DFT results

r2SCAN+rVV10 run on AlGa2As3 [I-4m2, No. 119] finished: K0 = 76 GPa
RPBE run on ε-Ag3Sn [Pmmn], (001) surface finished: RPBE adsorption energy of H = 0.348 eV, E_ads of CO (RPBE) = -0.01 eV, ΔE(*H) − ΔE(*CO) (GGA-RPBE) = 0.36 eV
derived from HSE06, and from the study of doping limits (r2SCAN+rVV10, against HSE06's band edges) run on cadmium indium selenide [P-42m, No. 111] finished: Fermi energy range ΔEF between the two doping limits = 1.22 eV
r2SCAN+rVV10 run on Hf3Se5 [P31m, No. 157] finished: formation energy from the elements = -1.23 eV atom⁻¹
r2SCAN+rVV10 run on Bi24ZrSb7Te48 [Cm] finished: ρ_calc = 7.13 g/cc, ΔE vs. competing phases = 59 meV/atom, E_coh per atom = 2.80 eV atom⁻¹, Fermi-level density of states = 0.00 per eV per atom
r2SCAN meta-GGA run on Al3Ca [P6_3/mmc, No. 194] finished: current spin polarization P (majority minus minority) = 0.00 %, min. plasma freq. over all directions = 5.25 eV, largest principal value of the plasma frequency tensor = 7.13 eV, ρλ product = 11.4 10⁻¹⁶ Ω m², resistivity times electron mean free path along the axis where the product is smallest = 8.7 10⁻¹⁶ Ω m², ρλ along the worst axis = 13.5 10⁻¹⁶ Ω m²
HSE06 hybrid DFT run on PbGe3S4 [Pm, No. 6] finished: calculated smallest direct gap = 1.97 eV, calculated energy gap including spin-orbit interaction = 1.16 eV
r2SCAN+rVV10 run on SnGaNi [F-43m, No. 216] finished: K0 = 115 GPa
r2SCAN+rVV10 run on CaTeO3 [P21] finished: formation energy from the elements = -2.16 eV atom⁻¹; vs measured: CaTeO3 (phase not stated): formation enthalpy -1123 kJ/mol
r2SCAN meta-GGA run on LiNbO3-type ZnSnO3 [R3c] finished: ρ_calc = 6.86 g/cc, ΔE vs. competing phases = 32 meV/atom, E_coh per atom = 4.39 eV atom⁻¹
r2SCAN meta-GGA run on barium gallate [Pmmn, No. 59], without spin polarization finished: ρ_calc = 5.97 g/cc, E_coh per atom = 5.07 eV atom⁻¹
r2SCAN meta-GGA run on lanthanum nickel carbide [Amm2, No. 38] finished: net spin moment = 0.00 Bohr magnetons per atom